{"formula": "8H-ZnS", "case": "(10-10) plane strained biaxially by -3.6%, remaining dimensions unchanged", "xc": "DFT-r2SCAN", "computed bandgap energy [eV]": 3.00, "measured": "unstrained ZnS (8H, P63mc): band gap = 3.83 eV"}
{"formula": "YTaAs", "sg": "I4/mmm, No. 139", "case": "(001)-plane biaxial strain: +0.75%", "xc": "MS-B86bl", "computed bandgap energy [eV]": 0.00}
{"formula": "Cs3RbS2", "sg": "P-4m2, No. 115", "case": "at a pressure of 0.5 GPa", "xc": "PBE0", "computed bandgap energy [eV]": 3.54}
{"formula": "RbMgCl3", "sg": "Pm-3m, No. 221", "case": "(110)-plane biaxial strain: +0.5%", "xc": "WC", "computed bandgap energy [eV]": 4.03}